Computed values

Calculations on the (110) surface of K2SCl6 (C2/m) (11.1 Å film) with DFT-r2SCAN yield an E_vac − E_VBM of 6.59 eV.
With r2SCAN+D3(BJ)+SOC, we obtain for a freestanding sheet of magnesium iodide (P3m1) (4 layers) an E_vac − E_VBM of 6.36 eV.
With DFT-r2SCAN, we obtain for the (100) surface plane of RbAgO2 (Cmcm) (9.3 Å film) an E_vac − E_VBM of 3.94 eV.
Calculations on the (11-20) surface plane of SrPb2Te3 (P-3m1) (11.5 Å film) with DFT-r2SCAN yield an E_vac − E_VBM of 4.53 eV.
With SCAN, we obtain for a Sr-on-Ca substitution (Sr_{Ca}) in a sheet of calcium hydride iodide (25% Sr) an E_vac − E_VBM of 6.82 eV.
Calculations on the (11-20) surface plane of Pb4SnSe4Te (R-3m) (8.7 Å film) with DFT-PBEsol yield an E_vac − E_VBM of 4.62 eV.
With r2SCAN+D3(BJ)-ATM, we obtain for the (010) surface of ZnInGeAs3 (Cm) (4.1 Å film) an E_vac − E_VBM of 5.29 eV.
Calculations on the (100) surface plane of Al3P2Sb (Imm2) (12.1 Å film) with optB86b-vdW yield an E_vac − E_VBM of 5.52 eV.
Calculations on the (100) surface plane of NaAlSe2 (I4/mcm) (15.1 Å film) with DFT-r2SCAN yield an E_vac − E_VBM of 6.40 eV.
Calculations on a freestanding sheet of TiS2I2 (P-1) (1 layer) with HSE06+D3 yield an E_vac − E_VBM of 6.38 eV.
Calculations on the (11-20) surface plane of Ga5P2Sb3 (R3m) (8.3 Å film) with DFT-r2SCAN yield an E_vac − E_VBM of 5.01 eV.
Calculations on the (11-20) surface of HgSnSe (P3m1) (4.1 Å film) with DFT-r2SCAN yield an E_vac − E_VBM of 5.01 eV.
Calculations on the (100) surface plane of LaZnPO (P4/nmm) (8.0 Å film) with BEEF-vdW yield an E_vac − E_VBM of 4.14 eV.
Calculations on the (110) surface plane of LaPtAs (I41md) (7.4 Å film) with TM yield an E_vac − E_VBM of 3.57 eV.
With DFT-HSE06, we obtain for the (10-10) surface plane of Mn2AlO6 (P-31m) (16.3 Å film) an E_vac − E_VBM of 7.04 eV.
Calculations on a sheet of WTe2 with r2SCAN+rVV10 yield an E_vac − E_VBM of 4.91 eV.